DFT results

## tantalum nitride [P-6m2, #187], Cu_i diffusion
r²SCAN results
net Bader charge of the Cu atom in the transition state: 0.01 e
m_Cu at the TS: 0.0 Bohr magnetons
relaxation volume at the saddle point: 22.4 Å³
minimum Cu-N distance at the transition state: 1.83 Å
minimum Cu-Ta distance at the transition state: 2.30 Å

## single Cu impurity in phosphosilicate glass at 1 P : 8 Si, for q = 0, averaged over cells with only the lowest-energy site of each counted
r²SCAN results
remark: the glass is a bond-switching model
Bader charge of Cu: 0.61 e
M_tot: 1 Bohr magnetons

## Cu atom inserted into amorphous Y2Si2O7, for q = +1, averaged over cells with only the lowest-energy site of each counted
r²SCAN results
remark: a learned potential made the glass
Bader charge of Cu: 0.66 e
M_tot: 0 Bohr magnetons

## clean Cu(110), surface Cu atom (bonded to 11 Cu; 1.1 Å below the surface's top heavy atom; one of 12 alike)
r2SCAN on r2SCAN+rVV10 geometries results
net Bader charge of the copper atom in the ground state: -0.01 e
QTAIM charge of Cu in the presence of the core hole, including the hole's charge: 0.50 e

## Cu atom inserted into amorphous InGaZnO4, q = +1, mean over supercells
r²SCAN results
remark: a learned potential made the glass
Bader atomic charge of Cu at the migration starting point: 0.76 e
N↑ − N↓ in the initial state of migration: 0 Bohr magnetons
nearest-neighbor distance of Cu in the initial state of migration: 1.85 Å
elastic strain energy of the glass network at the start of migration: 1.01 eV

## zirconium nitride [Fm-3m, #225], vacancy-mediated migration of Cu, substitutional on the N site, paired with V_N
r²SCAN results
Q_Bader(Cu), lowest-energy state: -1.66 e
μ(Cu) in the lowest-energy state: 0.0 Bohr magnetons
ΔV_rel (ground state): 10.8 Å³
shortest Cu-Zr distance in the lowest-energy state: 2.41 Å

## nickel monoaluminide [Pm-3m, #221], vacancy-mediated migration of Cu, substitutional on the Al site, paired with V_Al
r²SCAN results
net Bader charge of the Cu atom in the transition state: 0.10 e
m_Cu at the TS: 0.0 Bohr magnetons
relaxation volume at the saddle point: -1.1 Å³
minimum Cu-Ni distance at the transition state: 2.29 Å

## one Cu atom on free-standing monolayer 1H-WS2 with a vacancy of one W and three of its S neighbours (cut from the upper face), where it lands from below
r2SCAN+rVV10 results
Bader charge of Cu: 0.41 e
local magnetic moment on the Cu atom from Hirshfeld partitioning: 0.05 Bohr magnetons
M_tot: 1 Bohr magnetons
d_min(Cu–S): 2.18 Å
d_min(Cu–W): 2.90 Å